DFT results

Ca2Pd3AlSi4 (space group P-4m2) by r2SCAN meta-GGA -> reflectance (450 nm) 33 %, reflectance (550 nm) 50 %, reflectance (633 nm) 61 %, reflectance (650 nm) 63 %
Ta3Br7 (space group Cmce) by r2SCAN+rVV10 -> bulk modulus 21 GPa
La2InSn8 (space group P4/mmm) by r2SCAN meta-GGA -> mean Bader charge (La) 1.31 e, mean Bader charge (In) 0.24 e, mean Bader charge (Sn) -0.36 e
MgHf2Ir3 (space group P4/mmm) by r2SCAN meta-GGA -> colour CIELAB (L*) 77, colour CIELAB (a*) 5, colour CIELAB (b*) 8, colour CIELAB (C*) 9
KDyP4O12 (space group C2/c) by r2SCAN meta-GGA -> bulk modulus 39 GPa
PdAuBi2 (space group P-3m1) by r2SCAN meta-GGA -> formation energy -0.18 eV/atom
Ca2InRh3O8 (space group R3m) by HSE06 hybrid DFT -> calculated least direct gap 2.07 eV, calculated band gap with spin-orbit coupling 2.08 eV
SrAgSCl (space group R-3m) by r2SCAN+rVV10 shifted to the HSE06 gap -> refractive index at 589 nm (across c) 2.21, refractive index at 589 nm (along c) 2.16
C13H13FO4 (space group P21) by r2SCAN+rVV10 -> electron density of states mass 5.4 m_e, effective density of conduction states at 300 K 3.1e+20 per cm³, distance to the next conduction band 0.12 eV, hole mass 39 m_e, hole density of states mass 19 m_e, effective density of valence states at 300 K 2.1e+21 per cm³
Ti4FeN2 (space group Cmcm) by r2SCAN meta-GGA -> bulk modulus 224 GPa
KSmHP3O10 (space group P-1) by r2SCAN meta-GGA -> shear modulus 26.4 GPa, Young's modulus 65.4 GPa, Poisson ratio 0.24, density 3.48 g/cm³, hydrostatic bulk modulus 38.0 GPa, universal anisotropy index 0.99
RbTl5Br6 (space group C2/m) by r2SCAN+rVV10 -> electron effective mass 0.43 m_e